First-principles data

* Si4O5N2 on (001)-oriented Si, Si atom (bonded to 3 O at 1.59 to 1.63 Å and 1 N at 1.72 Å; 3.0 Å from the defect's centre; 0.9 Å into the amorphous Si4O5N2 from the interface) at an N vacancy (charge 0; spin moment 1 μB; 3.0 Å into the amorphous Si4O5N2 from the interface) in a stack: HSE06 hybrid DFT (remark: one small model of the interface; atoms move off their sites) ground-state IAO charge of Si 1.73 e